Calculated properties

| crystal | space group | case | functional | remark | result | measured |
|---|---|---|---|---|---|---|
| reaction Si2H6* → SiH3SiH2* + H* on Si-terminated CoSi2(111) precovered with 2.7 Me-amd per nm² | - | 1.49 nm² cell, Me-amd: N,N'-dimethylacetamidinate | harmonic transition-state theory on rev-vdW-DF2 | this method missed its lab check on clean surfaces' barriers; the layer rearranges into a lower form than its reference; the layer rearranges into a higher form than its reference, and a lower one may exist; the layer has a lower arrangement that the search missed | base-10 logarithm of the per-site reverse rate constant in s⁻¹ at 300 °C and unit coverages 3.8 | - |
| In adatom on freestanding monolayer 1T-ZrS<sub>2</sub> | - | - | r²SCAN+rVV10 | depends on the cell's size; not checked against measurements | E<sub>form</sub> of the neutral state, In-rich limit (μ_In = bulk In) 0.13 eV | - |
| Ni(111) with one atom added on the surface | - | reaction NiCl2(TMEDA)* → NiCl2(TMEDA)(g) (TMEDA = tetramethylethylenediamine) at the added Ni atom (originally bonded to 3 Ni), in-plane supercell area: 1.30 nm2 | r²SCAN+rVV10 | not checked against measurements; a state may be metastable | energy required for desorption of the etch product 2.81 eV | - |
| AlN (aluminum nitride) | - | Al-site Pt (Pt<sub>Al</sub>), M<sub>tot</sub> = 1 μ_B at q = -2, M<sub>tot</sub> = 0 μ_B at q = -3 | HSE06 | - | (3-/2-) charge transition level above the VBM 4.28 eV; (3-/2-) charge transition level below the CBM 1.31 eV | - |
| a single Nb adatom on Pt(111) | - | - | PBEsol | the same calculation in r2SCAN+rVV10 missed its lab check on metal adatoms | atomic adsorption energy with respect to the isolated atom (negative means binding) -7.635 eV | - |
| vanadium on Ti's site in free-standing monolayer TiS3 | - | - | r²SCAN+rVV10 | a lower bound, as the guest's own compounds aren't counted; not checked against measurements | E^f(q = 0) at the Ti-rich limit, V chemical potential set by bulk bcc V 1.45 eV; E^f(q = 0) at the S-rich limit, V chemical potential set by bulk bcc V -3.02 eV | - |
| Si<sub>3</sub>N<sub>4</sub> (amorphous, 4.3 NH<sub>2</sub> + 4.3 NH per nm²) | - | C atom (in a molecule with no bond to the surface; bonded to 2 H and 2 C; 1.5 Å above the adsorbate-free surface's top heavy atom) of intact adsorbed Ru(EtCp)2, 0.86 nm⁻² coverage | PBEsol ΔSCF on r²SCAN+rVV10 geometries | its lab check passed, but had no case like this; one small patch, and a learned potential made the glass; the surface is metastable, as it has a lower form | binding energy E<sub>b</sub> of the carbon 1s level with respect to the vacuum level of the surface without adsorbates (calibrated to one measured line) 288.98 eV | - |
| reaction Ru(CH2CHCHCH2)(PhEt)* → Ru(CH2CHCHCH)(PhEt)* + H* on Ru(10-15) precovered with 5.9 CO per nm² | - | 1.69 nm² cell, PhEt: ethylbenzene | harmonic transition-state theory on r²SCAN+rVV10//rev-vdW-DF2 | the same calculation in rev-vdW-DF2 missed its lab check on clean surfaces' barriers; an adsorbed state may be short-lived; may be too fast, as any rise to the separated fragments isn't counted | log10 of the forward rate constant in s⁻¹ at 200 °C 7.2; log10 of the forward rate constant in s⁻¹ at 300 °C 8.1; log10 of the forward rate constant in s⁻¹ at 400 °C 8.7 | - |
| Co (cobalt) | P6<sub>3</sub>/mmc | (10-12) surface, unreconstructed stepped surface, (10-11) terraces with closely spaced top two planes, PBEsol minimum-energy edge termination with 7-fold coordinated Co as its least coordinated atom | PBEsol | not checked against measurements | work function φ 4.6 eV | Co (phase not stated): work function 5 eV (typical literature value) |
| GaAlAs2 (P-4m2) with O on 6.25% of the As sites (1.4×10²¹ cm⁻³) | - | ordered alloy, periodic array of neutral dopants, at the undoped r2SCAN lattice, site symmetry mm2, no spin-orbit coupling | TASK on r²SCAN geometries | not checked against measurements; another form is close in energy, and other methods may prefer it | theoretical mean energy of the lowest majority-channel dopant-induced gap band relative to the valence-band maximum 1.00 eV; theoretical bottom of the lowest-lying majority-spin impurity band within the bandgap, relative to the VBM 0.67 eV; theoretical upper edge of the lowest majority-spin in-gap impurity band above the VBM 1.10 eV; electron filling of the lowest-lying majority-spin impurity band within the bandgap 100 %; O site-projected fraction of the lowest majority-channel impurity band in the gap 8 %; O-neighbor share of the lowest majority-spin in-gap impurity band 43 % | - |
| one H2S molecule on free-standing monolayer h-BN with a triangular 16-atom hole (ten B and six N) whose 12 rim atoms are replaced by O | - | after relaxation the defect differs on its two sides, one called upper | rev-vdW-DF2 on r²SCAN+rVV10 geometries | r2SCAN+rVV10 missed its lab check on the few such cases measured | upper-side physisorption energy E<sub>ads</sub>, negative for binding -0.245 eV | - |
| hydrogen-terminated Si(001)-2×1 surface | - | reaction Si(SiH3)4(g) + H* → Si(SiH3)3* + SiH4(g) (exchange with a surface group; the two bonds swap partners) at a surface Si atom, computational cell spanning 2.36 nm^2 | rev-vdW-DF2//r²SCAN+rVV10 | not checked against measurements | reaction barrier with respect to the adsorbed initial state 2.51 eV; saddle-point energy relative to the reactant asymptote 1.91 eV; backward activation energy from the adsorbed product complex 2.57 eV; overall barrier height including desorption, max(E<sub>j</sub> − E<sub>i</sub>) over all states i and later states j 2.51 eV | - |
| the gas-phase protolysis SiCl3OH + H2O → SiCl2(OH)2 + HCl | - | - | r²SCAN-D4//ωB97X-D3(BJ) | the same calculation in ωB97M-V missed its lab check on activation energies; part of the path wasn't followed, so the barrier may be higher | Δ‡H at 298 K (singlet PES, referenced to separated reactants) 56.7 kJ mol⁻¹ | - |
| Rh(CH<sub>2</sub>CHCH<sub>2</sub>)(CO)* → Rh(CH<sub>2</sub>CHCH<sub>2</sub>)* + CO* on MnP-type RhSi(011) (axes b < a < c), Si termination, 15.2 Si per nm² precoverage | - | periodic surface cell of 1.58 square nanometres | rev-vdW-DF2 | the surface itself rearranges | r(Rh···C) of the scissile bond in the transition structure 2.56 Å; magnitude of the imaginary vibrational wavenumber at the saddle point, slab kept rigid 111 1/cm; q<sub>Bader</sub>(ads) at the TS -1.87 e; ZPE(TS) − ZPE(reactant state) -0.03 eV | - |
| gas-phase dissociation Pt(CO)3(NMe3)⁺ → Pt(CO)3⁺ + NMe3 | - | - | ωB97M-V//ωB97X-D3(BJ) | not checked against measurements | dissociation energy D_0 1.59 eV | - |
| initially bare rutile SnO2(110), after replacing 7.0 O per nm² by S | - | reaction O(surface) + H2S(g) → S(surface) + H2O(g), 1.29 nm² cell | RPBE//r²SCAN+rVV10 | not checked against measurements; sensitive to the slab's thickness | average reaction energy from zero to this coverage -0.25 eV; average ΔE of reaction over the coverage range from 4.7 per nm² to the present coverage -0.02 eV | - |
| HfZrO4 | Pc | C on O's site next to interstitial H, on the O site with 2 Hf + 2 Zr neighbours at a mean 2.19 Å, net spin 1 μB at charge 0 and 0 μB at charge -1, in a metastable form at charge 0 | HSE06 + one-dimensional multiphonon theory | one charge is never the lowest (negative U); such values missed their lab check badly, and real capture can be far faster | electron capture cross section by direct multiphonon emission at room temperature for the defect in charge state 0 2.9e-24 cm²; electron capture cross section by direct multiphonon emission at 450 K for the defect in charge state 0 8.6e-23 cm²; direct multiphonon rate coefficient for electron capture at room temperature into the defect with initial charge q = 0 2.6e-17 cm³/s; local Arrhenius activation energy of the electron-capture cross-section σ<sub>n</sub> at about 300 K, trap charge 0 before capture 0.19 eV | - |
| VN | P-6m2 | dissolved Fe, rich limits set by the pure elements or spontaneous vacancies, ignoring other compounds | PBEsol on r²SCAN geometries | the same calculation in r2SCAN missed its lab check | equilibrium activation energy Q for diffusion via V vacancies in the V-rich limit, measured from its lowest-energy site 7.19 eV; equilibrium E<sub>a</sub> for V-vacancy-assisted diffusion from the ground-state site, N-rich 4.44 eV | - |
| the aqueous cleavage of the Ga-As bond of Ga(OH)2(H2O)-AsH2 (a cluster model of GaAs) by HF | - | 3 further explicit waters, etchant at 1 mol/L, a path on which the metal first binds the new group | ωB97M-V/C-PCM//B3LYP-D4 | this method missed its lab check; includes the metal's uptake of water; the metal may hold too few waters | relative Gibbs energy ΔG of INT2 (bond uncleaved, incoming non-water group bound to the metal, 25 °C, separated reactants as zero) -2.8 kJ mol⁻¹ | - |
| a-InGaZnO (In:Ga:Zn = 10:1:1) | - | O atom (bonded to 3 In at 2.11 to 2.27 Å), defect-free, melt-quenched sample 7 | HSE06 on r²SCAN geometries | such values missed their lab check; a learned potential made the glass | ¹⁷O quadrupole coupling constant (C_Q) -3.32 MHz | - |
| GaAs (gallium arsenide) | - | vacancy–S defect pair (Vac<sub>Ga</sub>–S<sub>As</sub>), most favourable atomic arrangement for each defect charge | HSE06 | - | algebraically smallest eigenvalue of P<sub>ij</sub>, the elastic dipole tensor, in the -1 charge state with E<sub>F</sub> at the valence-band edge (positive if the crystal expands) -11.4 eV; median eigenvalue of P<sub>ij</sub> for q = -1 and E<sub>F</sub> = E<sub>v</sub> (positive = lattice expansion) -6.2 eV; highest elastic dipole principal value for the defect with charge -1, Fermi level at the top of the valence band (expansion positive) -3.0 eV | - |
| CH<sub>3</sub>NH* → CH<sub>3</sub>N* + H* on the Al-terminated Ni<sub>2</sub>Al<sub>3</sub>(10-11) surface | - | - | optB88-vdW//rev-vdW-DF2 | the same calculation in rev-vdW-DF2 missed its lab check | forward activation barrier from the adsorbed reactant 1.49 eV | - |
| Re (rhenium) | P6<sub>3</sub>/mmc | unsupported 1.12-nm-thick nanosheet with (0001) faces, made, conduction along [11-20] at 300 K, 5 atomic planes thick | PBEsol on rescaled r²SCAN geometries | not checked against measurements | conductance per unit width in the ballistic limit (Fermi energy shifted by -0.2 eV) 17.9 G₀/nm; conductance per unit width in the ballistic limit (Fermi energy shifted by -0.1 eV) 18.2 G₀/nm; conductance per unit width in the ballistic limit (Fermi energy shifted by +0.1 eV) 19.0 G₀/nm; conductance per unit width in the ballistic limit (Fermi energy shifted by +0.2 eV) 19.1 G₀/nm | - |
| a-InGaZnO (In:Ga:Zn = 1:3:6) | - | O atom (bonded to 1 Ga and 3 Zn at 1.86 to 2.09 Å), defect-free, melt-quenched sample 8 | r2SCAN | such values missed their lab check; a learned potential made the glass | ¹⁷O quadrupole coupling constant (C_Q) -3.04 MHz; electric-field-gradient (EFG) asymmetry η 0.22 | - |